compound  symmetry  system  theory  remark  result  experiment
CaF2  Fm-3m  (111) surface, 6.2 Å film  PBE  -  theoretical band gap 6.70 eV  bulk CaF2 (Fm-3m): band gap 12.6 eV
SnSe  -  two-dimensional (2D) nanosheet  PBE  -  ionization potential 4.11 eV  -
LiCuBr2(100) surface  Pmn2_1, no. 31  4.0-Å-thick slab  PBEsol  -  surface energy 0.14 J/m²  -
ordered Hf0.5Ti0.5Si(110) surface  Pmc2_1, no. 26  9.0-Å-thick slab  LDA  -  work function 3.64 eV  -
ordered Mo0.5W0.5O3  P4mm, no. 99  neutral interstitial O (O_i), 32-atom supercell  PBE  -  largest shift of a host atom 0.218 Å  -
InGaSb2  P1  Hg substituting for In (site 1 of 3), 1 in 6  PBEsol  -  substitution energy 0.56 eV  -
ordered Mg0.75Cd0.25F2  P2/m, no. 10  neutral Mg vacancy (V_Mg) (site 2 of 2), supercell size: 24 atoms, reference: pure elements  SevenNet-0 (machine-learned potential)  -  defect formation energy 12.04 eV  -
LaTe3  Cmcm, no. 63  -  PBE+D4  -  density of states within about 0.2 eV of the Fermi level 0.244 states/eV per atom  -
trigonal BaSi2  P-3m1  (11-20) surface, 6.1 Å film  RPBE  -  work function 3.11 eV  -
WV3O8  Pmm2  -  SCAN  doubtful: it includes the strain energy of another functional's geometry  energy of formation -2.44 eV per atom  -
CoNi3Al4  P4/mmm, no. 123  Au at the Co position (Au_Co), on 1 of 4 sublattice sites  PBEsol  -  substitution energy 0.99 eV  -
ordered Hf0.5Ti0.5O2(100) surface  I-4m2, no. 119  5.8-Å-thick slab  PBEsol  -  ionization potential 6.64 eV  -
CdGa2S4  Ama2, no. 40  -  r2SCAN+D3(BJ)  doubtful: it includes the strain energy of another functional's geometry  energy of formation -0.85 eV per atom  -
Cd2PCl(11-20) surface  R3m, no. 160  8.6-Å-thick slab  SevenNet-l3i5 (machine-learned potential)  -  surface energy 0.20 J/m²  -
Pb2SnCd2S5(11-20) surface  R3m, no. 160  4.0-Å-thick slab  LDA  -  electron affinity 3.48 eV  -
Cu4Bi3SbS8  Pm, no. 6  -  HSEsol  doubtful: it includes the strain energy of another functional's geometry  energy of mixing from CuBiS2 and CuSbS2 in the Pnma structure 1.622 meV/atom  -
NaHS  P21/m  neutral H vacancy, 36-atom cell, from the pure elements  WC  doubtful: it includes the strain energy of another functional's geometry  defect formation energy 1.62 eV  -
In3P2As(100) surface  I-4m2, no. 119  8.5-Å-thick slab  PBE+D3(BJ)  -  ionization potential 5.07 eV  -
K  Im-3m  (111) surface, 7.6 Å film  PBE+D2  doubtful: the k-mesh, or the interpolation on it, may be too coarse  work function 2.19 eV  K (Im-3m): work function 2.25 eV (mean of literature values)
Hf2ZrNb2S10  Cm, no. 8  two-dimensional (2D) nanosheet, layer number N = 1  PBE+D3(BJ)  -  work function 5.71 eV  -
Nb2AsP  Imm2  (100) surface, 5.1 Å film  PBE  -  density of states within about 0.2 eV of the Fermi level 0.815 states/eV per atom  -
WMoTeS3  -  two-dimensional (2D) nanosheet  PET-OMAD-S (machine-learned potential)  -  energy of mixing from WMoTe4 and WMoS4 as such sheets -31.62 meV/atom  -
cassiterite (SnO2)  -  -  PBE  -  lattice constant a 4.820 Å; lattice constant c 3.237 Å  a = 4.737, c = 3.185 Å (tetragonal)
ordered Si0.5Sn0.5  P3m1, no. 156  neutral interstitial Si (Si_i), 24-atom supercell  PBE  -  theoretical gap between filled and empty levels 0.000 eV  -